Simulation summary

ordered Si0.5Ge0.5 (P21/m), +2% biaxial strain parallel to (001), zero out-of-plane strain by GGA-PBEsol => hole mass (harmonic mean over directions) 0.127 m_e, energy relative to the unstrained cell 10.37 meV/atom, mean in-plane stress, positive in tension 3.734 GPa
Zn4PbS5 (I-4m2) by GGA-PBEsol => hole mass (harmonic mean over directions) 0.380 m_e
ordered W0.25Mo0.75Te2 (Imm2) by rev-vdW-DF2 (remark: doubtful) => hole mass (harmonic mean over directions) 1.505 m_e
2H-silicon carbide, +0.75% biaxial strain parallel to (0001) by LDA => hole mass (harmonic mean over directions) 0.624 m_e, energy relative to the unstrained cell 2.196 meV/atom, mean in-plane stress, positive in tension 4.509 GPa [experiment: unstrained SiC (6H, P63mc): hole mass 1 m_e (single overall value)]
titanium dioxide-II, -1% biaxial strain parallel to (100) by GFN1-xTB (tight binding) => hole mass (harmonic mean over directions) 1.030 m_e, energy relative to the unstrained cell 1.907 meV/atom, mean in-plane stress, positive in tension -3.314 GPa [experiment: unstrained TiO2 (anatase, I41/amd): hole mass 0.8 m_e (298 K)]
GeSn2N4 (P21/m), uniaxial strain ε = -1% along [001] by AM05 (remark: doubtful) => hole mass (harmonic mean over directions) 5.104 m_e
ordered Na0.5Li0.5TaO3 (R3), [1-100] axis strained by +3%, remaining dimensions unchanged by GGA-PBEsol (remark: doubtful: the k-points may have missed a band edge, or a crossing of bands) => hole mass (harmonic mean over directions) 2.916 m_e
ordered Sn0.25Ge0.5Si0.25O2 (Pmmm) by r²SCAN => hole mass (harmonic mean over directions) 1.399 m_e, energy relative to the Imm2 order 10.09 meV/atom